Calculated properties

formula  theory  remark  diffusion barrier of the Sn_RhV_Rh pair along [001] [eV]  diffusion barrier of the Sn_RhV_Rh pair along [13̄0] [eV]  Em of the Sn interstitial/interstitialcy along [001] [eV]
Sn diffusion along the Σ5 (310)[001] symmetric tilt grain boundary in fcc Rh  r²SCAN  this method missed its lab check  1.37  1.39  1.44